DFT results

Crystal; Symmetry; Case; Functional; Remark; Result
AlSb; F-43m, no. 216; S_{Sb}, net charge +1 per defect, number density 1 x 10^20/cm^3, scattering by free charge carriers excluded; r2SCAN + T-matrix and Boltzmann transport; this method missed its lab check on dopants that give free carriers; "avg. phonon-defect scattering rate (ΔM only, f = 0.5 THz) 0.035 ns⁻¹; avg. phonon-defect scattering rate (ΔM only, f = 1 THz) 0.58 ns⁻¹; avg. phonon-defect scattering rate (ΔM only, f = 1.5 THz) 3.7 ns⁻¹; avg. phonon-defect scattering rate (ΔM only, f = 2 THz) 15 ns⁻¹; avg. phonon-defect scattering rate (ΔM only, f = 3 THz) 75 ns⁻¹"
ZnTe; F-43m, no. 216; C_{Zn}, with 1 × 10²⁰ cm⁻³ of charge-neutral defects; r2SCAN + T-matrix and Boltzmann transport; this method missed its lab check; "avg. phonon-defect scattering rate (ΔM only, f = 0.5 THz) 0.015 ns⁻¹; avg. phonon-defect scattering rate (ΔM only, f = 1 THz) 0.35 ns⁻¹; avg. phonon-defect scattering rate (ΔM only, f = 1.5 THz) 3.9 ns⁻¹; avg. phonon-defect scattering rate (ΔM only, f = 2 THz) 19 ns⁻¹"